Simulation summary

According to PET-OMat-S (machine-learned potential), orthorhombic AgAl₂LaPt₂ (space group Cccm) (remark: doubtful: the cell and its end members may not have kept one structure) has a mixing energy relative to LaAg₃Al₂ and LaPt₃Al₂ in the P6/mmm structure of 10.82 meV/atom.